DFT results

4H-SiC (P63mc), Be on Si's site next to Sc on Si's site, 4H polytype, charge 0, spin 1/2, on the quasi-cubic site of Si and the quasi-cubic site of Si, about C1 symmetry, nucleus: Si with 3 C at 1.81 to 1.83 Å, 2.93 Å from the atom with the most spin
functional: HSE06
remark: the isotropic part lacks core polarization
²⁹Si principal hyperfine coupling constant (smallest in magnitude): 2.69 MHz
intermediate-magnitude principal value of the ²⁹Si hyperfine tensor: 3.21 MHz
silicon-29 hyperfine interaction along the principal axis of strongest coupling: -12.7 MHz

diamond cubic Si (Fd-3m), substitutional Sn impurity next to a substitutional Se impurity, charge +1, spin 1/2, about C3v symmetry, nucleus: Si with 4 Si at 2.35 to 2.36 Å, 8.15 Å from the atom with the most spin, mean of 3 alike
functional: HSE06
remark: probably depends on the cell's size; the isotropic part lacks core polarization
²⁹Si principal hyperfine coupling constant (smallest in magnitude): -8.95 MHz
intermediate-magnitude principal value of the ²⁹Si hyperfine tensor: -8.98 MHz
silicon-29 hyperfine interaction along the principal axis of strongest coupling: -9.57 MHz